First-principles data

HfO2 [Pca21], Sc on Hf's site, charge +1, spin 1, about C1 symmetry, nucleus: O with 2 Hf at 2.03 to 2.13 Å and 1 Sc at 2.13 Å, 2.65 Å from the atom with the most spin by r²SCAN on HSE06 geometries (remark: a lower, rearranged state exists; the electron may be partly the host's own; in a test radical the isotropic part was over 25% off the all-electron value) => ¹⁷O Fermi contact term -8.43 MHz, ¹⁷O dipolar hyperfine coupling T (A∥ = a_iso + 2T) -5.60 MHz
clean 2×1 Si(001) with all top-layer sites occupied by antimony, reaction 2 Sb (top layer) → Sb2(g) + a dimer vacancy (desorption of a group V dimer) at the two atoms of one dimer (bare Sb and bare Sb), 2.36 nm² cell by RPBE//r²SCAN+rVV10 (remark: not checked against measurements; for the first to leave a perfect terrace) => reaction energy including product desorption 3.15 eV
Zr(CH₃)* → Zr(CH₂)* + H* step on Al-terminated D0₂₃-ZrAl₃(110) by r²SCAN+rVV10//rev-vdW-DF2 (remark: this method puts whole depositions too far uphill) => surface reaction energy ΔE, each adsorbate in its own cell 0.15 eV
AlN(10-10), with one F on each top Al and one H on each top N, surface F atom (bonded to Si of the adsorbate; accepting an H bond from N; 0.9 Å above the adsorbate-free surface's top heavy atom) beside reacted SiH2Cl2 (split into ClFH2Si (with F from the slab, with no bond to the surface) and Cl (on Al)), coverage 1.08 per nm² by r²SCAN on r²SCAN+rVV10 geometries (remark: other products may be lower) => Bader atomic charge q(F) in the electronic ground state -0.85 e, q_Bader(F) with the core hole (hole charge included) -0.04 e
gas-phase dissociation SbMe2(NHtBu)⁻ → SbMe2⁻ + NHtBu by ωB97M-V//ωB97X-D3(BJ) (remark: not checked against measurements; the ion is at best metastable) => D(0 K) 1.01 eV
intermediate IM2 in the attack of HF on Ga(OH)₂(H₂O)-AsH₂ (a molecular model of GaAs) leading to Ga–As cleavage in water, 2 further explicit waters, etchant at 1 mol/L, a path on which the metal first binds the new group; at this point: with the bond whole and a new group other than water on the metal by ωB97M-V/SMD//B3LYP-D4 => Wiberg bond index of the Ga–As bond to the leaving group 0.42, q_IAO(central Ga) 1.26 e, IAO charge on the leaving As 0.28 e, Ga-F Wiberg bond order (new bond) 0.53
CaCuSn [Imm2], r2SCAN structure, axes a < c < b by DFT (PBEsol) => product of bulk resistivity and electron mean free path for current along a, with constant mean free path 16.4 ×10⁻¹⁶ Ω m², (ρ₀λ)_b, constant mean free path 39.6 ×10⁻¹⁶ Ω m², ρ₀λ product along c (constant mean free path approximation) 38.1 ×10⁻¹⁶ Ω m², resistivity scaling figure of merit ρλ (constant-λ approximation, from orientation-averaged σ) 26.7 ×10⁻¹⁶ Ω m²
near-interfacial H_i defect in an a-HfO₂/a-SiO₂ stack, 0.1 Å into the amorphous HfO2 from interface 1, bonded to 1 O at charge +1, bonded to 1 Si at charge -1 by hybrid DFT (HSE06) (remark: one site in one model; a metastable level; includes a wider rearrangement of the stack; the H stays a proton, with its electrons on the stack's own atoms; not converged with the cell's size; this method missed its lab check; includes rebonding) => configuration coordinate displacement ΔQ for the 0/-1 transition 22.9 amu^½ Å
amorphous In-Ga mixed oxide with a molar In-to-Ga ratio of 1:1, O atom (bonded to 3 In and 1 Ga; 3.49 Å from the defect) at an O vacancy (charge 0; the missing O was bonded to 3 Ga; nearest metals Ga at 1.5 Å, Ga at 1.6 Å, Ga at 2.4 Å, In at 3.4 Å and Ga at 3.4 Å) by HSE06 on r²SCAN geometries (remark: such values missed their lab check; a learned potential made the glass) => ¹⁷O quadrupolar coupling constant C_Q -2.23 MHz
rock salt Al0.75Sc0.25N with As on 4.17% of the anion sites, stress-free, one quasi-random Al36Sc12N46As2 cell by HSE06 on r²SCAN+rVV10 geometries (remark: the same calculation in r2SCAN+rVV10 missed its lab check) => energy difference from the wurtzite phase, E − E_wurtzite 273.0 meV per formula unit
amorphous SiO2 on β-Ga2O3(001), mean line of the regular O atoms inside the amorphous SiO2 in a stack by PBEsol on HSE06 geometries (remark: one small model of the interface) => standard deviation of the site-resolved initial-state O 1s XPS shifts 0.14 eV
a single Ga adatom on bare NiSi(010), in the setting Pnma, whose b is the shortest axis by rev-vdW-DF2 (remark: the same calculation in r2SCAN+rVV10 missed its lab check on barriers; probably depends on the cell's size; the thin slab distorts; the surface is metastable, as it has a lower form) => lowest hopping diffusion barrier 0.502 eV, hopping diffusion barrier along the second easiest direction 0.780 eV